Q: What does r2SCAN+rVV10 give for the (001) facet of Bi4As3Se (Pm, monoclinic)?
A: The γ_surf is 0.39 J/m2.

Q: What does r2SCAN meta-GGA give for the (001) surface of scheelite-type KTcO4 (I41/a)?
A: The γ_surf is 0.20 J/m2.